## Ti₂AlN MAX phase, tungsten at the titanium position, on 1 of 16 sublattice sites
PET-OMAD-S (machine-learned potential) results
substitutional energy: 1.94 eV

## trigonal SnSi₂Ge₃ (P3m1, trigonal), bismuth at the silicon position (site 2 of 2), on 1 of 8 sublattice sites
PET-OMAD-S (machine-learned potential) results
substitutional energy: 0.83 eV